Simulation summary

Calculations on a neutral Sb vacancy (V_{Sb}) in Ge2SbTi5 (#140) (32-atom supercell, elemental reference states) with r2SCAN+SOC (remark: doubtful: it includes the strain energy of another functional's geometry) yield a formation energy E_f of 5.11 eV. Calculations on Ni-site Fe (Fe_{Ni}) (site 2 of 3) in GeNi3Pd3Si5 (#99) (substituted fraction x = 1/12) with SOGGA (remark: doubtful: it includes the strain energy of another functional's geometry) yield a substitution energy E_sub of -0.26 eV. With HSE06 hybrid DFT, we obtain for the GeLa3S2(010) surface (#71) (8.9 Å thin film) a density of electronic states g(E) within roughly 0.2 eV on either side of the Fermi level of 0.291 states/eV per atom. Calculations on a neutral In vacancy (V_{In}) in ordered In0.25Al0.75P (#8) (supercell size: 48 atoms) with optB86b-vdW (remark: doubtful: the moment doesn't fit the electron count, so bands are partly filled on this k-mesh) yield a net spin magnetization integrated over the cell of 1.751 μB and a maximum spin magnetic moment on a single atom of 0.261 μB. Calculations on Ir substituting for Cu in L12 AuCu3 (Pm-3m) (1 in 24) with MACE-MPA-0 (machine-learned potential) yield a substitution energy E_sub of 0.81 eV. Calculations on Cu substituting for Zn (site 1 of 2) in MgCd3Zn2O6 (Pm) (1 in 4) with HSE06 hybrid DFT yield a theoretical largest eigenvalue gap in the neighborhood of the Fermi level of 1.643 eV, a theoretical ε(lowest unoccupied) − ε(highest occupied) of 1.643 eV, a net spin magnetization integrated over the cell of 1 μB and a maximum spin magnetic moment on a single atom of 0.748 μB. Calculations on the LaO6PbSb(11-20) surface (#149) (5.5 Å thin film) with SevenNet-l3i5 (machine-learned potential) yield a specific surface energy of 0.90 J m⁻². With r2SCAN meta-GGA, we obtain for the Co8Cu(001) surface (#139) (5.2 Å thin film) a density of electronic states g(E) within roughly 0.2 eV on either side of the Fermi level of 0.711 states/eV per atom and a maximum spin magnetic moment on a single atom of 2.029 μB. With DFT (PBEsol), we obtain for a neutral Se vacancy (V_{Se}) (next to 3 Co and 1 Cu) in Co4CuFeSe8 (#119) (supercell size: 28 atoms) (remark: not the ground state) a density of electronic states g(E) within roughly 0.4 eV on either side of the Fermi level of 0.629 states/eV per atom, a spin polarization around the Fermi energy of -11.99 %, a net spin magnetization integrated over the cell of 3.776 μB and a maximum spin magnetic moment on a single atom of 1.962 μB. With DFT-LDA, we obtain for the Ag3CsSe2(100) surface (#12) (7.6 Å thin film) a CBM depth below vacuum of 3.61 eV. With r2SCAN+rVV10, we obtain for the (100) surface of Pb2OF2 (P42/nmc) (16.3 Å film) an ionisation energy of 6.56 eV. Calculations on the (001) surface of Zr3Zn4In2 (C2/m) (14.7 Å film) with DFT (PBEsol) yield a density of electronic states g(E) within roughly 0.2 eV on either side of the Fermi level of 0.471 states/eV per atom. With r2SCAN meta-GGA, we obtain for Ir-site Pd (Pd_{Ir}) (site 1 of 2) in B4Ir4RhY2 (#69) (substituted fraction x = 1/12) a unit-cell parameter a of 5.465 angstrom, a unit cell dimension b of 9.745 angstrom, a length of lattice vector c of 11.33 angstrom, an average of the 4 shortest interatomic distances from the doping site of 2.289 angstrom and a lattice volume change on a per-atom basis of 0.084 %. With DFT-LDA, we obtain for VCo4Al5 (P4/mmm) (remark: doubtful: it includes the strain energy of another functional's geometry) a ΔEf of -0.53 eV per atom. Calculations on a (010) film of As2SSc3 (~8 Å thick, outermost Sc replaced by Ga) with BEEF-vdW (remark: doubtful) yield a work function of 5.14 eV. Calculations on a neutral Se vacancy (V_{Se}) (site 2 of 2) in Ni3PdSe6 (#146) (supercell size: 30 atoms) with BEEF-vdW yield a density of electronic states g(E) within roughly 0.4 eV on either side of the Fermi level of 0.625 states/eV per atom. With DFT (PBEsol), we obtain for AlCo3Sc2 (#166) a ΔEf of -0.41 eV per atom. With r2SCAN meta-GGA, we obtain for neutral Al on the Pd site (Al_{Pd}) in AlBaPdSr (#160) (28-atom supercell, elemental reference states) a formation energy E_f of 1.07 eV. With r2SCAN meta-GGA, we obtain for Al6As7Ga (#119) a unit-cell parameter a of 4.017 angstrom and a length of lattice vector c of 39.68 angstrom. With HISS, we obtain for Ba3Ca2Sr5Zn2 (#44) a density of electronic states g(E) within roughly 0.4 eV on either side of the Fermi level of 0.954 states/eV per atom and a mixing energy relative to Ba4CaZn and Sr4CaZn in the P4/mmm structure of -5.664 meV/atom. Calculations on a neutral P vacancy (V_{P}) (site 1 of 4) in Al3NP2 (#156) (supercell size: 48 atoms) with vdW-DF-C09 (remark: doubtful) yield a net spin magnetization integrated over the cell of 0.416 μB and a maximum spin magnetic moment on a single atom of 0.051 μB. Calculations on the Al4BaPt4(100) surface (#87) (8.7 Å thin film) with HSE06 hybrid DFT yield a theoretical band gap of 0.00 eV. Calculations on a neutral Ca vacancy (V_{Ca}) in CaFeOSe (#62) (supercell size: 32 atoms) with r2SCAN meta-GGA yield a net spin magnetization integrated over the cell of 0.000 μB and a maximum spin magnetic moment on a single atom of 3.526 μB. With HSEsol, we obtain for AgCa2NRh (#123) a density of electronic states g(E) within roughly 0.4 eV on either side of the Fermi level of 0.308 states/eV per atom.